Compound  Symmetry  Method  Result
Au4ZrMg  Cmmm  r2SCAN  ε2 at 3 eV excluding the intraband (Drude) term 15; ε2 at 5 eV excluding the intraband (Drude) term 11
SnPd8Sb2  C2/m  r2SCAN  ε2 at 0.5 eV excluding the intraband (Drude) term 69; ε2 at 0.75 eV excluding the intraband (Drude) term 38; ε2 at 1 eV excluding the intraband (Drude) term 29; ε2 at 1.25 eV excluding the intraband (Drude) term 30; ε2 at 1.5 eV excluding the intraband (Drude) term 23; ε2 at 2 eV excluding the intraband (Drude) term 17
CaK8Te6  I-42m  r2SCAN+rVV10  ε2 at 0.5 eV excluding the intraband (Drude) term 1.2; ε2 at 0.75 eV excluding the intraband (Drude) term 0.40; ε2 at 1 eV excluding the intraband (Drude) term 0.13; ε2 at 1.25 eV excluding the intraband (Drude) term 0.05; ε2 at 1.5 eV excluding the intraband (Drude) term 0.03; ε2 at 2 eV excluding the intraband (Drude) term 0.02
PtTe2  P-3m1  r2SCAN+rVV10  ε2 at 0.5 eV excluding the intraband (Drude) term 23; ε2 at 0.75 eV excluding the intraband (Drude) term 40; ε2 at 1 eV excluding the intraband (Drude) term 42; ε2 at 1.25 eV excluding the intraband (Drude) term 35; ε2 at 1.5 eV excluding the intraband (Drude) term 33; ε2 at 2 eV excluding the intraband (Drude) term 29
Y4CSeS2  P2/m  r2SCAN  ε2 at 0.5 eV excluding the intraband (Drude) term 38; ε2 at 0.75 eV excluding the intraband (Drude) term 16; ε2 at 1 eV excluding the intraband (Drude) term 8.2; ε2 at 1.25 eV excluding the intraband (Drude) term 5.8; ε2 at 1.5 eV excluding the intraband (Drude) term 6.0; ε2 at 2 eV excluding the intraband (Drude) term 3.6
RhW2Ta3  P4/mmm  r2SCAN  ε2 at 3 eV excluding the intraband (Drude) term 15; ε2 at 5 eV excluding the intraband (Drude) term 17
Ta2Ru3Zn  P4/mmm  r2SCAN  ε2 at 3 eV excluding the intraband (Drude) term 27; ε2 at 5 eV excluding the intraband (Drude) term 13
Al4CuPt3Y2  P-4m2  r2SCAN  ε2 at 3 eV excluding the intraband (Drude) term 5.3; ε2 at 5 eV excluding the intraband (Drude) term 8.1
BaIrSnGe  P4/nmm  r2SCAN  ε2 at 0.5 eV excluding the intraband (Drude) term 8.1; ε2 at 0.75 eV excluding the intraband (Drude) term 11; ε2 at 1 eV excluding the intraband (Drude) term 15; ε2 at 1.25 eV excluding the intraband (Drude) term 18; ε2 at 1.5 eV excluding the intraband (Drude) term 19; ε2 at 2 eV excluding the intraband (Drude) term 13
Ni2CoSc3  P4/mmm  r2SCAN  ε2 at 3 eV excluding the intraband (Drude) term 12; ε2 at 5 eV excluding the intraband (Drude) term 9.9
MgPd6Sb  P4/mmm  r2SCAN  ε2 at 3 eV excluding the intraband (Drude) term 12; ε2 at 5 eV excluding the intraband (Drude) term 5.6
CaNi4Si6  I-42m  r2SCAN  ε2 at 3 eV excluding the intraband (Drude) term 20; ε2 at 5 eV excluding the intraband (Drude) term 9.6
Sn3Ni2Sr3  C2/m  r2SCAN  ε2 at 3 eV excluding the intraband (Drude) term 7.3; ε2 at 5 eV excluding the intraband (Drude) term 5.5
SmCuPb  P63/mmc  r2SCAN  ε2 at 0.5 eV excluding the intraband (Drude) term 15; ε2 at 0.75 eV excluding the intraband (Drude) term 18; ε2 at 1 eV excluding the intraband (Drude) term 49; ε2 at 1.25 eV excluding the intraband (Drude) term 29; ε2 at 1.5 eV excluding the intraband (Drude) term 26; ε2 at 2 eV excluding the intraband (Drude) term 14
CaAsI  P2_1/m  r2SCAN+rVV10  ε2 at 0.5 eV excluding the intraband (Drude) term 8.8; ε2 at 0.75 eV excluding the intraband (Drude) term 7.8; ε2 at 1 eV excluding the intraband (Drude) term 8.2; ε2 at 1.25 eV excluding the intraband (Drude) term 7.6; ε2 at 1.5 eV excluding the intraband (Drude) term 6.7; ε2 at 2 eV excluding the intraband (Drude) term 5.8
Sn2Sc2Y2N  I4/mmm  r2SCAN  ε2 at 3 eV excluding the intraband (Drude) term 8.9; ε2 at 5 eV excluding the intraband (Drude) term 7.9
Ir2RuW3  P4/mmm  r2SCAN  ε2 at 3 eV excluding the intraband (Drude) term 23; ε2 at 5 eV excluding the intraband (Drude) term 15
Y3La2S4  C2/m  r2SCAN  ε2 at 3 eV excluding the intraband (Drude) term 4.2; ε2 at 5 eV excluding the intraband (Drude) term 3.6
AuPt2Ni  P4mm  r2SCAN  ε2 at 3 eV excluding the intraband (Drude) term 11; ε2 at 5 eV excluding the intraband (Drude) term 5.3
In2Ba2Ge  C2/m  r2SCAN  ε2 at 3 eV excluding the intraband (Drude) term 11; ε2 at 5 eV excluding the intraband (Drude) term 5.3
AgIr5Y6  Immm  r2SCAN  ε2 at 0.5 eV excluding the intraband (Drude) term 112; ε2 at 0.75 eV excluding the intraband (Drude) term 66; ε2 at 1 eV excluding the intraband (Drude) term 41; ε2 at 1.25 eV excluding the intraband (Drude) term 25; ε2 at 1.5 eV excluding the intraband (Drude) term 16; ε2 at 2 eV excluding the intraband (Drude) term 10
Fe4MnTa  F-43m  r2SCAN  ε2 at 3 eV excluding the intraband (Drude) term 15; ε2 at 5 eV excluding the intraband (Drude) term 11
PtLaAs  P6_3/mmc  r2SCAN  ε2 at 3 eV excluding the intraband (Drude) term 13; ε2 at 5 eV excluding the intraband (Drude) term 8.8
Sn2NiLa6  Fm-3m  r2SCAN  ε2 at 3 eV excluding the intraband (Drude) term 14; ε2 at 5 eV excluding the intraband (Drude) term 7.1